Simulation summary

## C16 Zr2Ni in I4/mcm, (101) surface, 4.1 Å film
PET-OMat-S (machine-learned potential) results
surface energy: 1.64 J/m²

## Al1 Ga2 In2 P5 in R3m, No. 160, (11-20) slab, 4.0 Å film
SevenNet-l3i5 (machine-learned potential) results
surface energy: 0.53 J/m²

## ZnSiSe3 in R3c, (11-20) surface, 12.9 Å film
MACE-MPA-0 (machine-learned potential) results
remark: doubtful: the cells may differ in a second way, such as a distortion that only some of them made, so their differences needn't come from the stated change
surface energy: -0.76 J/m²

## As3 B2 Ga1 in Cmc21, No. 36, (110) slab, 10.7 Å film
PET-MAD-S 1.6 (machine-learned potential) results
surface energy: 0.93 J/m²